DFT results

Q: What does vdW-DF2 give for a neutral Te vacancy in Hf3S5Te [P31m] (54-atom cell, from the pure elements) (remark: doubtful: it includes the strain energy of another functional's geometry)?
A: The formation energy is 2.06 eV.

Q: What does DFT-HSE06 give for a neutral H interstitial defect in Ni5InTe [No. 123] (supercell size: 28 atoms, reference: pure elements) (remark: doubtful: it includes the strain energy of another functional's geometry)?
A: The formation energy is 0.13 eV.